Computed values

At the LAK level, ordered SnS0.5Se1.5 (#11) shows an average electron effective mass of 0.37 m_0.
According to GGA-PBEsol, a (001) surface slab of LiI (approximately 15 Å thick) has a valence band maximum below the vacuum level of 5.98 eV.
At the r²SCAN level, cubic AlN (#216) shows a calculated band gap of 3.94 eV. Experimentally, it has a band gap of 5.34 eV (zincblende).
At the GGA-PBEsol level, As(Te) in AuCsTe (#51) (-2.4% biaxial strain in the (001) plane, 1/8 doping) shows a net magnetic moment of the simulation cell (spin only) of 0.997 μB and a maximum local spin moment of 0.247 μB.
According to r2SCAN+rVV10, L12 Pt3Ni has a magnetization M of 0.46 μB/atom.
At the GGA-PBE level, MoTiSi4 (#22) shows a cell volume per atom of 13.9 Å³/atom.
At the GGA-PBEsol level, the (100) surface of CoNiSi4 (C2/m) (12.3 Å film) shows an average nearest-neighbor distance of 2.280 Å, a slab thickness between the outermost nuclei of 10.59 Å and a closest atom–atom distance of 2.244 Å.
According to GGA-PBE, the Ge3C(11-20) surface (#186) (d_slab = 7.3 Å) has an average nearest-neighbor distance of 2.094 Å, a slab thickness between the outermost nuclei of 6.859 Å and a closest atom–atom distance of 1.937 Å.